First-principles data

| compound | space group | functional | refractive index at 589 nm (E ⊥ c) | refractive index for 589 nm light polarised parallel to the c-axis |
|---|---|---|---|---|
| thallium strontium indium chloride (TlSrInCl₆) | P3̄1c | r2SCAN+rVV10 shifted to the HSE06 gap | 1.81 | 1.79 |